DFT results

Task: estimate the SCAN+rVV10 result for monoclinic Ba2SrZn3O6 (No. 5).
Answer: heat of formation -2.4 eV per atom

Task: estimate the HSE06 result for hexagonal HfAuAl (No. 187).
Answer: heat of formation -0.6 eV per atom

Task: estimate the SCAN+rVV10 result for AgInSn2 (P4/mmm) (remark: doubtful: it includes the strain energy of another functional's geometry).
Answer: heat of formation 0.1 eV per atom

Task: estimate the LDA result for rhombohedral CdSn4S5 (No. 166) (remark: doubtful: it includes the strain energy of another functional's geometry).
Answer: heat of formation -0.5 eV per atom

Task: estimate the MS-B86bl result for monoclinic GaBiS2 (No. 13).
Answer: heat of formation -0.3 eV per atom

Q: What does MACE-MPA-0 (machine-learned potential) give for tetragonal ordered Pt4PdZn0.5Hg0.5 (No. 139)?
A: The heat of formation is -0.1 eV per atom.

Task: estimate the optPBE-vdW result for triclinic HfScAu8Zn2 (No. 2).
Answer: heat of formation -0.4 eV per atom

Q: What does SOGGA11 give for MgHg4STe4 (Imm2)?
A: The heat of formation is -0.4 eV per atom.

Task: estimate the HSE06+D3(BJ) result for HRhS2 (Pmn21).
Answer: heat of formation -0.6 eV per atom

Q: What does r2SCAN give for rhombohedral SrCaAsBr (No. 160)?
A: The heat of formation is -1.9 eV per atom.

Q: What does rev-vdW-DF2 give for triclinic ordered GaAlTe0.5S1.5Se (No. 1) (remark: doubtful: it includes the strain energy of another functional's geometry)?
A: The heat of formation is -0.8 eV per atom.

Task: estimate the r2SCAN result for hexagonal BaCaBiH (No. 187).
Answer: heat of formation -0.9 eV per atom